First-principles data

With r²SCAN, we obtain for rhombohedral tricalcium silicate a mean Bader atomic volume of calcium of 12.3 Å3, a mean Bader atomic volume of silicon of 2.8 Å3 and a mean Bader atomic volume of oxygen of 16.2 Å3.
With r²SCAN, we obtain for SnB5O7F3 (Cmc21, orthorhombic) a mean Bader atomic volume of tin of 19.1 Å3, a mean Bader atomic volume of boron of 1.3 Å3, a mean Bader atomic volume of oxygen of 14.7 Å3 and a mean Bader atomic volume of fluorine of 15.3 Å3.
With r²SCAN, we obtain for SrPH (P21/m) an average volume per atom of 21.0 Å³ per atom.
Calculations on FeMg2Sc2 (I4/mmm, tetragonal) with r²SCAN yield a d(log moment)/d(log volume) of 1.16 and a hydrostatic bulk modulus of 52.0 GPa.
With r²SCAN, we obtain for La2Sr3N4 (C2/m, monoclinic) a Pugh's ratio B/G of 1.71, a longitudinal wave velocity of 4.16 km/s, a shear sound velocity of 2.38 km/s, a Debye-averaged speed of sound of 2.65 km/s, a Debye temperature (Θ_D) of 283 K and a minimal lattice thermal conductivity (k_min) of 0.64 W m-1 K-1.
With r²SCAN, we obtain for bismuth titanium niobate (Bi3TiNbO9) (I4mm, tetragonal) a mean Bader atomic volume of bismuth of 18.1 Å3, a mean Bader atomic volume of titanium of 6.9 Å3, a mean Bader atomic volume of niobium of 8.6 Å3 and a mean Bader atomic volume of oxygen of 12.7 Å3.
With r²SCAN, we obtain for InCo5Ti4 (P4/mmm, tetragonal) a reflectance at 450 nm of 54 %, a reflectance at 550 nm of 50 %, a reflectance at 633 nm of 51 % and a reflectance at 650 nm of 51 %.
Calculations on Y3MgSc3Se8 (R-3m) with r²SCAN yield a reflectance at 450 nm of 15 %, a reflectance at 550 nm of 6 %, a reflectance at 633 nm of 13 % and a reflectance at 650 nm of 16 %.